Computed values

crystal, space group, method, result, experiment
Cd2HgS2Se, Cmc21, r²SCAN+rVV10, elastic constant C44 12.4 GPa; elastic constant C55 12.0 GPa; elastic constant C66 13.5 GPa, -
Ca2MoNa3O6, C2/m, r²SCAN+U, ΔEf -2.44 eV atom⁻¹, -
CaRhF6, P312, r2SCAN, volume 14.3 Å³/atom, -
ZrNb2Sb, Cmcm, r2SCAN, elastic constant C11 196 GPa; elastic constant C12 82.6 GPa; elastic constant C13 129 GPa; elastic constant C22 241 GPa; elastic constant C23 129 GPa; elastic constant C33 194 GPa, -
AgGaLaY, F-43m, r2SCAN, color coordinate L* 77; CIE a* 1; CIE b* -3; C*ab 3, -
Bi2Ca8Rh, C2/m, r2SCAN, magnetisation μ0M 0.050 T; spin polarisation P(EF) 58 %, -
Nd3Pt4, R-3, r2SCAN, 400–700 nm absorption cross section per volume of a sphere in water in the small-particle limit 14 μm²/μm³; 700–1350 nm absorption cross section per volume of a sphere in water in the small-particle limit 4.8 μm²/μm³, -
RhPd4Pt4, I4/mmm, r2SCAN, absorptive part ε2 of the interband dielectric function averaged from 800 to 2500 nm 56, -
Br4GaV, C2/m, r²SCAN+U+rVV10 shifted to the HSE06 gap, "calculated absorption onset energy minus bandgap 0.48 eV; E_onset (direct absorption, α = 10/μm) 2.01 eV; direct optical absorption coefficient α at λ = 589 nm 13 per μm; ideal solar conversion efficiency of a 0.5 micron thick PV cell without phonon-assisted absorption 13.0 %", -
Co3Ga, Pmmn, r2SCAN, plasma frequency ωp 5.83 eV; rms band velocity at the Fermi level 4.70 ×10⁵ m/s; bulk resistivity × electron mean free path 9.65 ×10⁻¹⁶ Ω m²; lowest plasma frequency ωp 5.47 eV; ħω_p (max) 6.50 eV; product of resistivity and electron mean free path along the most favourable axis 8.10 ×10⁻¹⁶ Ω m², -
Ag3Mg2Zn, Cmmm, r2SCAN, interband ε2 at 0.5 eV 117; interband ε2 at 0.75 eV 60; interband ε2 at 1 eV 17; interband ε2 at 1.25 eV 8.4; interband ε2 at 1.5 eV 6.6; interband ε2 at 2 eV 11, -
Al4Ni15Pt, P4/mmm, r2SCAN, magnetization M 0.32 Bohr magnetons per atom, -
Al2Ga5Zn4, Immm, r2SCAN, Zn 3d contribution to N(EF) in states per eV per Zn atom 0.008; Ga 4s contribution to N(EF) in states per eV per Ga atom 0.080; Ga 4p contribution to N(EF) in states per eV per Ga atom 0.30; Al 3p contribution to N(EF) in states per eV per Al atom 0.20, -
(NH4)2CrF5·6H2O, P-3c1, r²SCAN+U+rVV10, E_hull 4 meV atom⁻¹; mass density 1.81 g/cm3, (NH4)2CrF5(H2O)6 (C2/c): density = 1.7 g/cm³ (single crystal)
B4NiTm, Pbam, r2SCAN, elastic constant C44 115 GPa; elastic constant C55 125 GPa; elastic constant C66 216 GPa, -
AlCu4La2Si3, P-4m2, r2SCAN, interband ε2 at 3 eV 13; interband ε2 at 5 eV 9.3, -
Ca3Pd2Zn2P4, P-3m1, r2SCAN, ΔEf -0.99 eV atom⁻¹, -
O12Sb4Sn, I4/mmm, r2SCAN, calculated minimum vertical band gap in the presence of SOC 1.66 eV, -
AcAlNpO6, P312, r²SCAN+U, opposite-spin valence band edge below the VBM 0.15 eV; opposite-spin conduction band edge above the CBM 0.20 eV, -
PdPt2Y2, P4/mbm, r2SCAN, 400–700 nm absorption cross section per volume of a sphere in water in the small-particle limit 17 μm²/μm³; 700–1350 nm absorption cross section per volume of a sphere in water in the small-particle limit 6.7 μm²/μm³, -
AuSn2Te, R3m, r²SCAN+rVV10, nearest-neighbour Au–Sn distance 2.83 Å; nearest-neighbour Sn–Te distance 3.11 Å, -
Co2MnS4, Imma, r2SCAN, ΔEf -0.65 eV atom⁻¹, -
Pd2Sn3Sr2, C2/m, r2SCAN, ΔEf -0.67 eV atom⁻¹, -
RhSe6Ti2, C2/m, r²SCAN+rVV10, bulk modulus B0 38 GPa, -